compound, symmetry, method, result
trigonal MoHg7P13 (molybdenum mercury phosphide), P-3, r²SCAN, volume 23.0 Å³ per atom
monoclinic La11AgNb4O28 (lanthanum silver niobium oxide), Pm, HSE06, formation energy -3.17 eV per atom
tetragonal FeNiB (iron nickel boride), P4/mbm, r²SCAN, density 7.83 g/cm³; cohesive energy 5.37 eV/atom; states at Fermi level 0.685 per eV per atom
trigonal Ta3Ti13KC11O8, P3m1, r²SCAN, mean surface energy of the equilibrium shape 0.51 J/m²; share of the equilibrium shape on its main form of face 70 %; flatness of the equilibrium shape 5.65; elongation of the equilibrium shape 1; sphericity of the equilibrium shape 0.55; formation energy of a 5 nm particle -1.610 eV per atom